DFT-PBEsol run on hexagonal CsMgCl3 (space group P63/mmc), (11-20) surface, 7.4 Å film finished: valence band maximum below the vacuum level = 6.5 eV
DFT-PBE run on InN (space group F-43m), (110) surface, 3.5 Å film (remark: doubtful: it includes the strain energy of another functional's geometry) finished: surface energy σ = 1.1 J m⁻²
CHGNet 0.3.0 (machine-learned potential) run on MgCdHg3S5 (space group Imm2) finished: atomic volume = 26 Å³/atom
DFT-PBE run on Ga2AlAs2Sb(010) surface (space group Cm), 6.3 Å film finished: surface energy σ = 0.6 J m⁻²